First-principles data

Within GGA-PBEsol, CaSiTeO<sub>6</sub> (P-6c2) (under uniaxial strain of +4.5% in the [0001] direction, other dimensions fixed) is found to have a lowest optical phonon at the zone centre (negative if imaginary) of 51.85 cm⁻¹, a mean electronic relative permittivity of 3.440, a long-wavelength refractive index (mean over directions) of 1.855 and a birefringence (extraordinary less ordinary index) of -0.173.

LaRu<sub>2</sub>SiAs (I4mm) was studied in HISS, where its lowest optical phonon at the zone centre (negative if imaginary) equals 124.8 cm⁻¹.

1T-PtS<sub>2</sub> (P-3m1) (under biaxial strain of -1.5% in the (10-10) plane) was studied in HSE06+D3, where its lowest optical phonon at the zone centre (negative if imaginary) equals 328.3 cm⁻¹.

Mg<sub>6</sub>Hf<sub>2</sub>ZrIn<sub>3</sub> (C2/m) (under 2 GPa) was studied in r²SCAN, where its lowest optical phonon at the zone centre (negative if imaginary) equals 79.12 cm⁻¹.

Y<sub>2</sub>ScInN<sub>4</sub> (Pmmm) was studied in HSE, where its lowest optical phonon at the zone centre (negative if imaginary) equals 68.88 cm⁻¹.

HfSn3O8 (P-4m2) (-1.5% uniaxial strain along [001]) was studied in GGA-PBEsol, where its lowest optical phonon at the zone centre (negative if imaginary) equals 42.78 cm⁻¹, its mean electronic relative permittivity equals 4.182, its long-wavelength refractive index (mean over directions) equals 2.045 and its birefringence (extraordinary less ordinary index) equals 0.018.

Ga<sub>5</sub>N<sub>4</sub>P (Imm2) was studied in GFN1-xTB (tight binding), where its lowest optical phonon at the zone centre (negative if imaginary) equals 73.93 cm⁻¹.

TiNi<sub>4</sub> (I4/m) was studied in EAM (force field), where its lowest optical phonon at the zone centre (negative if imaginary) equals 176.8 cm⁻¹.

Within Stillinger-Weber (force field), Cd3Zn3S4Te2 (P3m1) is found to have a lowest optical phonon at the zone centre (negative if imaginary) of 37.11 cm⁻¹.

BaZnBO<sub>3</sub>F (P-6) (under biaxial strain of +3% in the (11-20) plane) was studied in r²SCAN, where its lowest optical phonon at the zone centre (negative if imaginary) equals 102.1 cm⁻¹, its mean electronic relative permittivity equals 2.866 and its long-wavelength refractive index (mean over directions) equals 1.693.

Ba<sub>3</sub>HfZrTiO<sub>9</sub> (P3m1) was studied in HSE, where its lowest optical phonon at the zone centre (negative if imaginary) equals 85.31 cm⁻¹.

Within GGA-PBEsol, Cs2SrPbBi2 (P-4m2) is found to have a lowest optical phonon at the zone centre (negative if imaginary) of 24.40 cm⁻¹.